DFT results

tetragonal yttrium pyrogermanate was studied in DFT-r2SCAN (remark: without LO-TO splitting), where its ω_max(Γ) equals 874 cm⁻¹.
YPdAu2 [Pmmn] was studied in DFT-r2SCAN, where its net magnetization equals 0.00 μ_B/atom.
Fe5AlSi4 [P4/mmm, no. 123] was studied in DFT-r2SCAN, where its width of the spectral range with hyperbolic behavior equals 0.00 eV, its chroma C* equals 3, its CIE 1976 lightness (L*) equals 74, its a* value equals -2, its CIELAB b* equals 2 and its smallest principal plasma frequency ħω_p equals 3.35 eV.
Zr2N2S [P63/mmc, no. 194] was studied in r2SCAN+rVV10, where its compression modulus equals 175 GPa.
BaHgS2 [Pmc21] was studied in r2SCAN+rVV10, where its formation energy equals -1.41 eV atom⁻¹.
Fe-langasite Sr3Fe3SbSi2O14 was studied in r2SCAN+U, where its average volume per atom equals 13.5 Å3/atom.
Sc4GaTe [Pnma] was studied in DFT-r2SCAN (remark: the magnetic order is undecided), where its largest atomic magnetic moment equals 0.35 μ_B, its spontaneous magnetization equals 0.00 T, its magnitude of the spin polarisation P at the Fermi energy equals 0.00 % and its energy of the lowest non-ferromagnetic order relative to the ferromagnetic state equals -8 meV per magnetic atom.
RhPdSn [Pnma, no. 62] was studied in DFT-r2SCAN, where its average volume per atom equals 16.2 Å3/atom.
SrZnAsF [P4/nmm] was studied in DFT-HSE06, where its average volume per atom equals 19.4 Å3/atom.
Sc3MgIn [Cmcm, no. 63] was studied in DFT-r2SCAN, where its mass density equals 3.95 g/cm^3, its energy above the convex hull of competing phases equals 18 meV per atom, its E_coh equals 3.52 eV atom⁻¹ and its D(EF) equals 0.66 per eV per atom.
Within the bands' velocities (r2SCAN, with PBEsol's spin-orbit correction), Sc2Hf3N4 [P-3m1, no. 164] is found to have an unscreened free-carrier plasma energy (r2SCAN meta-GGA, any SOC correction included) of 3.02 eV.
AgPtPS2 [Cmc21] was studied in HSE06+D3, where its formation energy equals -0.45 eV atom⁻¹.
Within r2SCAN's bands fitted to HSE06's (with spin-orbit coupling), columbite-type magnesium metavanadate [Pbcn, no. 60] is found to have a band gap used in the calculation (HSE06 with spin-orbit coupling) of 3.56 eV.
Within DFT-r2SCAN, a (021)-oriented ZrNi3Zn9 surface [C2/m, no. 12] (treated as non-magnetic) is found to have a surface energy of 1.47 J/m^2.
Mg3Mn5O4(BO3)4 [P1, no. 1] (element: O) was studied in harmonic phonons (r2SCAN, with PBEsol+U's Born charges), where its r2SCAN frequency of the lowest optical mode at Γ (negative values denote imaginary frequencies) equals 95 cm⁻¹, its r2SCAN wavenumber of the highest optical mode at Γ excluding the non-analytical term equals 1410 cm⁻¹, its lowest phonon frequency at cell-doubling wave vectors from r2SCAN (negative values denote imaginary modes) equals 57 cm⁻¹, its r²SCAN minimum phonon frequency (negative if imaginary, otherwise set to 0) equals 0 cm⁻¹, its upper limit of the r2SCAN phonon spectrum equals 1442 cm⁻¹ and its centre of gravity of the r²SCAN vibrational density of states equals 487 cm⁻¹.
Cr4Ga2CN [P-3m1, no. 164] was studied in DFT-r2SCAN, where its compression modulus equals 143 GPa.
TaNb4Sb4 [I4/m, no. 87] was studied in r2SCAN+rVV10, for the best-conducting or the mean polarisation (remark: above a zero of ε1 at 0.40 eV that is too damped to count), where its lowest plasmon energy for the most conductive or the average polarisation equals 18.88 eV.
Sr4ZrO6 [R-3c, no. 167] was studied in an optimally tuned hybrid (PBE-based), where its optimally tuned αSR equals 25.7 % and its position variance ⟨r²⟩ − ⟨r⟩² of the tuning Wannier function equals 1.35 Å².
Sc2S3 [Fddd] was studied in DFT-r2SCAN, where its high-frequency dielectric constant ε∞ (r2SCAN) equals 7.08.
Within r2SCAN+U, Gd3CuO6 [Cmmm, no. 65] is found to have a formation energy of -2.98 eV atom⁻¹.
Within r2SCAN+U, ZrV2O4 [Cmmm, no. 65] is found to have a computed energy gap of 1.75 eV.
Sm2S3 (samarium(III) sulfide) [Pnma, no. 62] was studied in HSE06+D3 (remark: 4f levels left out), where its computed minimum vertical gap between the valence and conduction bands equals 1.36 eV. Experiment gives it a band gap of 1.71 eV (orthorhombic).
Ca2Mn(OH)6 [P21/c, no. 14] was studied in HSE06, on the structure from r2SCAN+U, where its electronic dielectric constant equals 2.83.
Within DFT-r2SCAN, In2V2O7 [C2/m, no. 12] (remark: the magnetic order is undecided) is found to have a largest atomic magnetic moment of 0.77 μ_B, a spontaneous magnetization of 0.16 T and an energy of the lowest non-ferromagnetic order relative to the ferromagnetic state of -1 meV per magnetic atom.